Calculations on a Si dangling bond (backed by three N) with Al in place of the Si (charge -3; spin moment 1 μB; 2.1 Å into the amorphous Si3N4 from the interface; nearest its centre are Al at 0.0 Å, N at 1.8 Å and N at 1.8 Å) in a stack of SiO2 on Si3N4 with PBEsol on HSE06 geometries (remark: atoms' shifts narrowly missed their lab check; one small model of the interface) yield a mean defect-induced chemical shift of the silicon 2p binding energy (initial state, 2 atoms at 3.2 Å from the defect centre) of -1.92 eV, a change in initial-state Si 2p binding energy caused by the defect at one atom 3.3 Å from its centre of -1.67 eV, a change in initial-state O 1s binding energy caused by the defect at one atom 3.5 Å from its centre of -1.35 eV, a mean defect-induced chemical shift of the nitrogen 1s binding energy (initial state, 2 atoms at 3.5 Å from the defect centre) of -1.52 eV and a mean defect-induced chemical shift of the nitrogen 1s binding energy (initial state, 2 atoms at 3.6 Å from the defect centre) of -1.54 eV.
With PBEsol on HSE06 geometries, we obtain for an O vacancy (charge +1; spin moment 1 μB; 4.7 Å into the amorphous Si4O5N2 from the interface; nearest its centre are H at 0.8 Å, Si at 1.9 Å and N at 2.5 Å) in a stack of Si4O5N2/Si(001) (remark: atoms' shifts narrowly missed their lab check; one small model of the interface; atoms move off their sites; a bond of the stack has broken) a defect-induced Si 2p BE shift without final-state effects (one atom 3.7 Å from the defect center, higher signed value of the 2 site types there) of 0.58 eV, an initial-state Si 2p core-level shift (CLS) in binding energy due to the defect for a single atom at 3.8 Å from its centre (lower in value of 2 inequivalent sites there) of 0.45 eV, a defect-induced Si 2p BE shift without final-state effects (one atom 3.8 Å from the defect center, higher signed value of the 2 site types there) of 0.70 eV and a change in initial-state N 1s binding energy caused by the defect at one atom 3.9 Å from its centre of 0.47 eV.
Calculations on a Ge vacancy (charge -1; spin moment 1 μB; 4.9 Å into the Si0.5Ge0.5 from the interface; nearest its centre are Si at 2.0 Å, Ge at 2.0 Å and Ge at 2.0 Å) in a stack of pseudomorphic Si0.5Ge0.5/Si(001) with PBEsol on HSE06 geometries (remark: atoms' shifts narrowly missed their lab check; one small model of the interface) yield a change in initial-state Si 2p binding energy caused by the defect at one atom 2.0 Å from its centre of 0.30 eV, an initial-state Ge 2p core-level shift (CLS) in binding energy due to the defect for a single atom at 2.0 Å from its centre (lower in value of 2 inequivalent sites there) of -0.52 eV, a defect-induced Ge 2p BE shift without final-state effects (one atom 2.0 Å from the defect center, higher signed value of the 2 site types there) of -0.10 eV, a change in initial-state Si 2p binding energy caused by the defect at one atom 2.1 Å from its centre of -0.31 eV, a mean defect-induced chemical shift of the germanium 2p binding energy (initial state, 2 atoms at 3.5 Å from the defect centre) of -0.05 eV and a mean defect-induced chemical shift of the silicon 2p binding energy (initial state, 2 atoms at 3.7 Å from the defect centre) of -0.11 eV.
Calculations on an O vacancy with added F (charge +1; at the SiO2/HfO2 interface nearest the channel's upper face; nearest its centre are F at 0.0 Å, Si at 1.7 Å and O at 2.5 Å) in a stack of La-doped HfO2/SiO2 on Si(001) with PBEsol on HSE06 geometries (remark: atoms' shifts narrowly missed their lab check; one small model of the interface) yield a change in initial-state Si 2p binding energy caused by the defect at one atom 1.7 Å from its centre of 1.16 eV, an initial-state O 1s core-level shift (CLS) in binding energy due to the defect for a single atom at 2.5 Å from its centre (lower in value of 2 inequivalent sites there) of 0.59 eV, a defect-induced O 1s BE shift without final-state effects (one atom 2.5 Å from the defect center, higher signed value of the 2 site types there) of 0.72 eV, a change in initial-state O 1s binding energy caused by the defect at one atom 2.7 Å from its centre of 0.50 eV, a mean defect-induced chemical shift of the lanthanum 3d binding energy (initial state, 2 atoms at 2.7 Å from the defect centre) of 0.47 eV and a change in initial-state O 1s binding energy caused by the defect at one atom 2.8 Å from its centre of 0.25 eV.
Calculations on a Si vacancy (charge -1; spin moment 1 μB; 0.9 Å into the Si from the interface; nearest its centre are Si at 1.3 Å, Si at 1.9 Å and O at 1.9 Å) in a stack of SiO2/Si(111) with PBEsol on HSE06 geometries (remark: atoms' shifts narrowly missed their lab check; one small model of the interface; the carrier is trapped on other atoms nearby) yield a change in initial-state Si 2p binding energy caused by the defect at one atom 3.3 Å from its centre of -0.32 eV, a change in initial-state Si 2p binding energy caused by the defect at one atom 3.5 Å from its centre of -0.30 eV, a change in initial-state O 1s binding energy caused by the defect at one atom 3.6 Å from its centre of -0.41 eV, a change in initial-state Si 2p binding energy caused by the defect at one atom 3.7 Å from its centre of -0.26 eV, an initial-state Si 2p core-level shift (CLS) in binding energy due to the defect for a single atom at 3.8 Å from its centre (lower in value of 2 inequivalent sites there) of -0.41 eV and a defect-induced Si 2p XPS binding energy shift in the initial-state approximation, averaged over the 2 atoms forming the higher-valued of 2 sets located 3.8 Å from the center of the defect of -0.23 eV.
With PBEsol on HSE06 geometries, we obtain for a Ge dangling bond (backed by two Si and one Ge) with added F (charge 0; 0.6 Å into the Si0.25Ge0.75 from the interface; nearest its centre are F at 0.9 Å, Ge at 0.9 Å and Si at 2.7 Å) in a stack of SiO2 on fully relaxed (001) Si0.25Ge0.75 (remark: atoms' shifts narrowly missed their lab check; one small model of the interface; the alloy is an ordered stand-in) a change in initial-state Si 2p binding energy caused by the defect at one atom 3.3 Å from its centre of -0.01 eV, a change in initial-state Si 2p binding energy caused by the defect at one atom 3.7 Å from its centre of 0.02 eV, a change in initial-state O 1s binding energy caused by the defect at one atom 3.8 Å from its centre of -0.03 eV, a change in initial-state Si 2p binding energy caused by the defect at one atom 3.9 Å from its centre of -0.14 eV, a change in initial-state O 1s binding energy caused by the defect at one atom 3.9 Å from its centre of -0.08 eV and a change in initial-state Ge 2p binding energy caused by the defect at one atom 4.1 Å from its centre of 0.04 eV.
With PBEsol on HSE06 geometries, we obtain for a Si dangling bond (backed by three C) (charge +1; 0.6 Å into the 4H-SiC from the interface; nearest its centre are Si at 0.0 Å, C at 1.8 Å and C at 1.8 Å) in a stack of SiO2 on (1-100) 4H-SiC (remark: atoms' shifts narrowly missed their lab check; one small model of the interface) a change in initial-state Si 2p binding energy caused by the defect at one atom 3.2 Å from its centre of 0.71 eV, a mean defect-induced chemical shift of the carbon 1s binding energy (initial state, 3 atoms at 3.3 Å from the defect centre) of 0.55 eV and a change in initial-state O 1s binding energy caused by the defect at one atom 3.5 Å from its centre of 0.52 eV.
Calculations on an O vacancy (charge -2; 0.4 Å into the orthorhombic Hf0.5Zr0.5O2 from the interface; nearest its centre are Si at 1.0 Å, Zr at 2.1 Å and Hf at 2.2 Å) in a stack of orthorhombic-phase (100) Hf0.5Zr0.5O2 on top of a-SiO2 with PBEsol on HSE06 geometries (remark: atoms' shifts narrowly missed their lab check; one small model of the interface; the alloy is an ordered stand-in) yield a change in initial-state Si 2p binding energy caused by the defect at one atom 1.0 Å from its centre of -2.73 eV, a change in initial-state Zr 3d binding energy caused by the defect at one atom 2.1 Å from its centre of -1.14 eV, a change in initial-state Hf 4f binding energy caused by the defect at one atom 2.2 Å from its centre of -1.06 eV, a change in initial-state O 1s binding energy caused by the defect at one atom 2.3 Å from its centre of -1.41 eV, a change in initial-state O 1s binding energy caused by the defect at one atom 2.4 Å from its centre of -0.43 eV and an initial-state O 1s core-level shift (CLS) in binding energy due to the defect for a single atom at 2.5 Å from its centre (lower in value of 2 inequivalent sites there) of -0.80 eV.
Calculations on an N vacancy (charge +1; 4.3 Å into the amorphous Si3N4 from the interface; nearest its centre are Si at 1.6 Å, Si at 1.7 Å and Si at 2.6 Å) in a stack of Si3N4/Si(001) with PBEsol on HSE06 geometries (remark: atoms' shifts narrowly missed their lab check; one small model of the interface) yield a change in initial-state Si 2p binding energy caused by the defect at one atom 1.6 Å from its centre of 0.42 eV, a change in initial-state Si 2p binding energy caused by the defect at one atom 1.7 Å from its centre of 0.46 eV, a change in initial-state Si 2p binding energy caused by the defect at one atom 2.6 Å from its centre of 1.06 eV, a mean defect-induced chemical shift of the nitrogen 1s binding energy (initial state, 2 atoms at 2.7 Å from the defect centre) of 0.61 eV, a change in initial-state N 1s binding energy caused by the defect at one atom 2.8 Å from its centre of 1.42 eV and an initial-state N 1s binding-energy shift caused by the defect (one atom 2.9 Å from the defect's centre, the 4th highest in value of 4 sorts there) of 0.19 eV.
Calculations on interstitial H (charge +1; 8.1 Å into the Si0.75Ge0.25 from the interface; nearest its centre are H at 0.0 Å, Si at 1.6 Å and Ge at 1.7 Å) in a stack of SiO2 on the (001) surface of Si0.75Ge0.25 constrained in plane to the silicon lattice with PBEsol on HSE06 geometries (remark: atoms' shifts narrowly missed their lab check; one small model of the interface; the alloy is an ordered stand-in) yield a change in initial-state Si 2p binding energy caused by the defect at one atom 3.3 Å from its centre of 0.39 eV, a mean defect-induced chemical shift of the silicon 2p binding energy (initial state, 2 atoms at 3.7 Å from the defect centre) of 0.31 eV, a change in initial-state Si 2p binding energy caused by the defect at one atom 3.8 Å from its centre of 0.31 eV, a change in initial-state Ge 2p binding energy caused by the defect at one atom 3.9 Å from its centre of 0.28 eV, a mean defect-induced chemical shift of the silicon 2p binding energy (initial state, 2 atoms at 4.0 Å from the defect centre) of 0.29 eV and a mean defect-induced chemical shift of the silicon 2p binding energy (initial state, 2 atoms at 4.1 Å from the defect centre) of 0.29 eV.